Calculations on a V_Se center in zinc-blende ZnSe (N↑ − N↓ equivalent to 0 μB at q = +2 and 1 μB at q = +1) with HISS + one-dimensional multiphonon theory with HSE06 coupling (remark: one charge is never the lowest (negative U); one vibration describes it poorly; from an extrapolated curve; such values missed their lab check badly, and real capture can be far faster) yield a direct multiphonon capture cross-section at 300 K (hole capture at charge +1) of 6.9e-22 cm².
Calculations on the surface reaction Al(CH₃)₂(ads) + Ti(CH₃)Cl₃(ads) → Al(CH₃)₂Cl(ads) + Ti(CH₃)Cl₂(ads) on Al-terminated Al₃Ti(110) with rev-vdW-DF2 (remark: further bonds break past the saddle) yield a Ti-Cl distance in the transition state (breaking bond) of 3.35 Å, a Al-Cl distance in the transition state (forming bond) of 2.38 Å, a magnitude of the transition state's imaginary frequency (rigid slab) of 34 cm-1, a net Bader charge on the adsorbate in the transition state of -2.06 e and a zero-point correction to the forward barrier of 0.00 eV.